Calculated properties

crystal	system	method	remark	direction-averaged optical permittivity
Gd–Ge co-doped polar o-phase HfO2 (Pca2_1) with Gd on 12.5% and Ge on 6.25% of cation sites, compensated by vacancies on 3.12% of O sites	zero external stress, random alloy modelled by one Hf26Gd4Ge2O62 SQS	DFT-PBEsol	not checked against measurements	4.98